- polar o-HfO2 with 12.5% of the cations replaced by Sc and 3.12% of the O sites left vacant as compensation, biaxially strained (+2%) (001) film, one Hf28Sc4O62 special quasi-random supercell, monodomain state, direction 1 the long axis and direction 3 the polar axis, with P measured from fluorite: r²SCAN+rVV10 frozen-ion piezoelectric stress coefficient e33 0.48 C/m², e33, ionic part -1.99 C/m², clamped-ion elastic stiffness constant c33 422 GPa
- rutile MgF2 [P42/mnm], As on Mg's site: r²SCAN As local moment for q = -2 (PAW sphere) 0.41 μB